Formula & Symmetry & Case & Theory & Result \\
\hline
LuTiAl2O6 & P4/mmm, no. 123 & at 6 gigapascals & GGA-PBEsol & density of states within about 0.2 eV of the Fermi level 0.289 states/eV per atom; spin polarisation near the Fermi level 99.84 %; largest spin moment on one atom 0.877 μB \\
B1 YS & - & at 1.5 gigapascals & WC & density of states within about 0.2 eV of the Fermi level 0.432 states/eV per atom; mean Fermi velocity 9.125 10⁵ m/s \\